monoclinic hafnium oxide [P21/c], Zr incorporated on the Hf sublattice adjacent to an O-site vacancy, charge -1, spin 1/2, on the O site with 4 Hf at a mean 2.20 Å, about C1 symmetry, nucleus: Hf with 7 O at 2.04 to 2.25 Å, 5.74 Å from the atom with the most spin / r2SCAN on HSE06 geometries / net spin on the atom (in its Voronoi cell): 0.009 electrons
3C-silicon carbide, Pt incorporated on the Si sublattice, 3C polytype, charge 0, spin 1, about Cs symmetry, nucleus: C with 3 Si at 1.84 to 1.88 Å and 1 Pt at 2.05 Å, 2.05 Å from the atom with the most spin / r2SCAN on HSE06 geometries (remark: the ground state is unsure) / net spin on the atom (in its Voronoi cell): 0.207 electrons